{"compound": "RbCdScTe3", "space_group": "#63", "method": "HSE06", "highest zone-centre vibrational wavenumber from HSE06, excluding the LO shift [cm-1]": 225, "absolute Raman efficiency of the dominant line above 50 cm⁻¹ at the HSE06 level [10⁻⁹ per cm and steradian]": 1089.5, "total Raman dS/dΩ (HSE06, non-LO modes with ω > 50 cm⁻¹) [10⁻⁹ per cm and steradian]": 2720.8, "HSE06 area fraction of the strongest peak in the Raman spectrum [%]": 40}